DFT results

CuTi2SbO6 in Cm by r²SCAN+rVV10 => formation enthalpy -2.3 eV/atom
W2SiO6 in Pnma by DFT-r2SCAN => formation enthalpy -2.3 eV/atom
strontium nickel oxide Sr3NiO5 in P-1 by r²SCAN+U => formation enthalpy -2.4 eV/atom
Sr-Co-Rh compound SrCoRh in P4/nmm by DFT-r2SCAN => formation enthalpy 0.0 eV/atom
Ga4As2O9 in P321 by r²SCAN+rVV10 => formation enthalpy -1.8 eV/atom
Cu3MgGe2O8 in P43212 by r²SCAN+U => formation enthalpy -1.6 eV/atom
CsRuO4(O2)Cl in P1 by DFT-r2SCAN => formation enthalpy -0.9 eV/atom
silver copper platinum sulfide AgCuPtS2 in P21/c by r²SCAN+rVV10 => formation enthalpy -0.3 eV/atom
francium bismuth copper fluoride Fr2BiCu3F11 in Pm by r²SCAN+U => formation enthalpy -2.3 eV/atom
Zr2(CN2)N2 in P63/mmc by DFT-r2SCAN => formation enthalpy -1.3 eV/atom
Zr8O3N2 in C2/m by DFT-r2SCAN => formation enthalpy -1.9 eV/atom
strontium scandium oxide SrScO in Cmcm by DFT-PBEsol => formation enthalpy -2.0 eV/atom